Simulation summary

fluorinated monoclinic HfO2(-111) with a surface F density of 18.3 × 10¹⁴ cm⁻², C atom (bonded to 3 H and C; C-C 1.52 Å) of intact adsorbed Hf(NEtMe)4, coverage 0.76 per nm² / r2SCAN ΔSCF on r2SCAN+rVV10 geometries (remark: not checked against measurements; the surface is metastable, as it has a lower form; a bond of the surface opens) / C 1s core-level shift (CLS) relative to the C atom with 3 H and one C as nearest neighbors in the free Hf(NEtMe)4 molecule: 1.67 eV / initial-state effect on the C 1s BE shift relative to the C atom bonded to 3 H and C in Hf(NEtMe)4 vapor: 2.48 eV / ΔBE_final(C 1s) vs. gas-phase TEMAHf, C with 3 H and C neighbours: -0.81 eV
amorphous Al2O3 with 7.2 OH groups/nm², C atom (in a molecule with no bond to the surface; bonded to H, 2 C and Pt; one of 4 alike) of intact adsorbed Pt(MeCp)Me3, coverage 0.90 per nm² / r2SCAN ΔSCF on r2SCAN+rVV10 geometries (remark: not checked against measurements; one small patch, and a learned potential made the glass; the surface is metastable, as it has a lower form) / core-level C 1s binding-energy shift (relative to C bonded to H, 2 C and Pt in gaseous Pt(MeCp)Me3, a mean over 4 such atoms): -0.78 eV / initial-state part of the C 1s shift (relative to C bonded to H, 2 C and Pt in gaseous Pt(MeCp)Me3, a mean over 4 such atoms): -0.06 eV / final-state (screening) part of the C 1s shift (relative to C bonded to H, 2 C and Pt in gaseous Pt(MeCp)Me3, a mean over 4 such atoms): -0.72 eV